Compound  System  Method  Remark  Forward-switching intrinsic Ec, from the steepest gradient of the energy–polarization path [MV/cm]  Intrinsic coercive field from max. dE/dP along the path, backward switching [MV/cm]
polar orthorhombic Hf₀.₅Zr₀.₅O₂ (space group 29) with a cation-site Ti fraction of 6.25%  biaxially strained (+2%) (001) film, single Hf₁₅Zr₁₅Ti₂O₆₄ SQS, coherent polarization reversal by exchange of the polar and nonpolar spacer layers  LDA  the same calculation in r2SCAN+rVV10 missed its lab check; real films switch at far lower fields  31.0  34.6
polar orthorhombic ZrO₂ (space group 29) with a cation-site Si fraction of 6.25%  biaxially strained (-3%) (001) film, single Zr₃₀Si₂O₆₄ SQS, coherent polarization reversal by exchange of the polar and nonpolar spacer layers  r2SCAN  the same calculation in r2SCAN+rVV10 missed its lab check; real films switch at far lower fields  14.2  14.1